compound & symmetry & case & theory & remark & result \\
\hline
cubic gallium phosphide & F-43m & Sn substituting for Ga at the Ga-core Lomer edge dislocation, Burgers vector 1/2⟨110⟩, line along ⟨110⟩, glide plane (001), core structure: 5/7 ring, one defect per 15.4 Å of line & dielectric-dependent r2SCAN hybrid on r2SCAN geometries & the same calculation in r2SCAN missed its lab check in Si; includes the potential of a charged line, which depends on the cell; the crystal between the cell's cores is strongly sheared & binding energy to the dislocation (positive if they attract, charge +1) 0.96 eV \\
Mo(allyl)Cp(CO)2/O2/H2 thermal ALD process for Mo on Mo(321) & - & doses: 10 Pa for 2 s then 100 Pa for 10 s then 100 Pa for 10 s, with 5 s purges & a mean-field microkinetic model on r2SCAN+rVV10//rev-vdW-DF2 (worse than guessing on published processes) & this model missed its lab check; every site acts as a step edge in the model; the precursor already loosens a ligand as it lands; the model has no sink for the precursor's carbon, so any that stays limits growth; saturation is unsure, as dense layers rebuild the surface; no growth of Mo, with solid MoO2 favoured; that may be false, as this functional puts deposition too far uphill & net Mo growth per cycle (100 °C) 0.00 atoms/nm² \\